First-principles data

TASK on r2SCAN+rVV10 geometries run on 2H-MoTe2 (P63/mmc) with I on 2.08% of the Te sites (5.4×10²⁰ cm⁻³), bulk layered crystal, periodic array of neutral dopants, at the undoped r2SCAN+rVV10 lattice, no spin-orbit coupling (remark: not checked against measurements) finished: E_c(K) − E_CBM in the undoped host = 0.027 eV, depth of the valence valley at K below the valence band edge in the undoped host = 0.038 eV, change on doping of the energy by which the K valence valley sits below E_V = -0.004 eV